Simulation summary

conversion of surface-bound CH$_3$CH(CH$_3$)OH to surface-bound CH$_3$CH(CH$_3$)O and one H adatom on Ir(111) with acac preadsorbed at an areal density of 3.1 nm⁻², 1.61 nm² cell, acac: acetylacetonate by harmonic transition-state theory on optB88-vdW//rev-vdW-DF2 (remark: the same calculation in rev-vdW-DF2 missed its lab check on clean surfaces' barriers; the layer has a lower arrangement that the search missed; the search may have missed a lower arrangement of the layer; may be too fast, as any rise to the separated fragments isn't counted) -> log10(k$_f$/s⁻¹) at 200 °C 3.8, log10(k$_f$/s⁻¹) at 300 °C 5.3, log10(k$_f$/s⁻¹) at 400 °C 6.4, base-10 logarithm of the reaction probability per incident gas molecule at 300 °C, if not blocked by the layer -8.4
reaction Mo((CH3)3CN)2(N(CH3)2)2* → Mo(CH3C(CH2)(CH3)N)((CH3)3CN)(N(CH3)2)2* + H* on Mo(110) precovered with 2.3 (CH3)3CN per nm², A = 1.75 nm² by harmonic transition-state theory on optB88-vdW//rev-vdW-DF2 (remark: the same calculation in rev-vdW-DF2 missed its lab check on clean surfaces' barriers; may be too fast, as any rise to the separated fragments isn't counted) -> log10(k$_f$/s⁻¹) at 200 °C 5.9, log10(k$_f$/s⁻¹) at 300 °C 7.2, log10(k$_f$/s⁻¹) at 400 °C 8.1
reaction Rh(EtCp)(CO)2* → Rh(EtCp)(CO)* + CO* on Rh(111) precovered with 1.3 (EtCp) per nm², A = 1.57 nm² by harmonic transition-state theory on RPBE//rev-vdW-DF2 (remark: may be too fast, as any rise to the separated fragments isn't counted) -> log10(k$_f$/s⁻¹) at 200 °C 10.5, log10(k$_f$/s⁻¹) at 300 °C 10.8, log10(k$_f$/s⁻¹) at 400 °C 11.0, base-10 logarithm of the reaction probability per incident gas molecule at 300 °C, if not blocked by the layer -0.1
the reaction Ni(dmap)2* → Ni(CH3N(CH3)CHCH(CH3)O)(dmap)* + H* on Ni/Si-terminated NiSi(111) precovered with 2.6 N(CH3)2 per nm², 1.54 nm² cell, dmap: 1-dimethylamino-2-propoxide by harmonic transition-state theory on r2SCAN+rVV10//rev-vdW-DF2 (remark: the same calculation in rev-vdW-DF2 missed its lab check on clean surfaces' barriers; the layer rearranges into a higher form than its reference, and a lower one may exist; may be too fast, as any rise to the separated fragments isn't counted) -> log10(k$_f$/s⁻¹) at 200 °C -8.3, log10(k$_f$/s⁻¹) at 300 °C -4.6, log10(k$_f$/s⁻¹) at 400 °C -1.9